At the HSE level, Sr₂CaS₃ (P3̄m1) shows a calculated bandgap energy of 3.39 eV.

According to r2SCAN+rVV10, SrAu2(NH3)2 (C2/m) has a nearest-neighbour bond length d(N–H) of 1.02 angstrom, a nearest-neighbour bond length d(Sr–N) of 2.68 angstrom and a first-neighbor distance r(Au–Au) of 2.86 angstrom.

At the r2SCAN+U level, Co3(AsO4)2 (P21/c) shows an oxygen 2p occupation number per atom of 5.1 and an oxygen 2p band centre (filled states only, valence band top at zero) of -3.55 eV.

According to r²SCAN, Hf₆NiP₂ (P6̄2m) has a heat of formation of -0.82 eV per atom.

At the r²SCAN level, La₂ScRh₄Ga₃ (P4̄m2) shows a calculated bandgap energy of 0.00 eV.

According to r²SCAN, TiVCAs (P6̄m2) has a real part ε1 of the complex permittivity for 633 nm light of -1.6 and an imaginary part of the dielectric function at 633 nm of 18.

According to r2SCAN+U+rVV10 shifted to the HSE06 gap, CdMnCl₆ (R3̄m) has a static refractive index n(0) of 1.84, an ion-clamped dielectric constant of 3.38, a refractive index at 589 nm of 2.10, a Δn (long-wavelength limit) of 0.033, a Δn at 589 nm of 0.060 and a direct absorption edge (α = 1 μm⁻¹) of 2.31 eV.

According to r2SCAN+rVV10, CuSn(NH₃)₂(OH)₆ (P1̄) has an energy above hull (E_hull) of 17 meV atom⁻¹, an energy of cohesion of 3.76 eV per atom, a calculated density of 3.18 g/cc and a ΔHf (incl. SOC) of -0.924 eV per atom.